First-principles data

Calculations on monoclinic CuLa4O7 (C2/m, #12) with r2SCAN yield a V/N of 15 Å³ per atom.